First-principles data

Formula & Space group & System & Method & Remark & Result & experiment \\
\hline
TiCo2Mn & Fm-3m & (110) surface, 6.0 Å film & revPBE & doubtful & net spin moment 1.0 μB per atom & - \\
ordered W$_{0.75}$Mo$_{0.25}$S$_{0.75}$Se$_{1.25}$ & P3m1 & neutral S monovacancy (V$_\text{S}$) (site 2 of 3), 36-atom cell, from the pure elements & PBE+D3(BJ) & - & E$_{form}$ 3.7 eV & - \\
LiAl3 & I4/mmm & (100) surface, 6.1 Å film & DFT-PBE & - & electronic DOS in a window of about ±0.2 eV centered on the Fermi energy 0.345 states/eV per atom & - \\
K1 O3 Rb1 Sn2 & R$\bar{3}$m & - & SevenNet-0+D3(BJ) (machine-learned potential) & - & polycrystalline shear modulus in the Voigt-Reuss-Hill approximation 16.24 GPa; aggregate Young's modulus Y (VRH) 39.34 GPa; elastic modulus C$_{11}$ 68.26 GPa; elastic modulus C$_{12}$ 20.62 GPa; elastic modulus C$_{13}$ 2.38 GPa; elastic modulus C$_{33}$ 34.76 GPa & - \\
ordered Sc$_{0.75}$Al$_{0.25}$N (010) & C2/m & 4.6 Å film & DFT-PBEsol & - & surface energy γ 3.1 J/m2 & - \\
Cl1 O1 V1 & Pmmn & under +1.5% of biaxial strain in the (001) plane & r²SCAN+D3(BJ)-ATM & - & highest spin magnetic moment among all atomic sites 1.539 Bohr magnetons & unstrained Cl1 O1 V1 (orthorhombic, Pmmn): ordered moment 1.48 μB (for V, 4 K) \\
Ge2Si3 & C2/m & (001) surface, 10.6 Å film, hydrogen-capped & DFT-PBEsol & - & ionization potential 4.8 eV & - \\
ZrCuSiAs & P4/nmm & (100) surface, 3.6 Å film & DFT-PBEsol & - & work function 4.8 eV & - \\
ordered NaCl$_{0.75}$Br$_{0.25}$ & Immm & neutral Br monovacancy (V$_\text{Br}$), under -0.75% of biaxial strain in the (100) plane, 32-atom cell, from the pure elements & r²SCAN+rVV10 & doubtful: it includes the strain energy of another functional's geometry & E$_{form}$ 4.7 eV & - \\
Na3 Sn1 (100) & I4/mmm & 7.2 Å film & DFT-PBEsol & - & surface energy γ 0.4 J/m2 & - \\
FeCu3 & P4/mmm & - & EAM (force field) & - & mean atomic volume 12 Å3/atom & - \\
ordered WS$_{1.5}$Te$_{0.5}$ & Pmn2$_1$ & two-dimensional crystal, 1 layer & DFT (LDA) & doubtful & conduction band minimum below the vacuum level 4.4 eV & - \\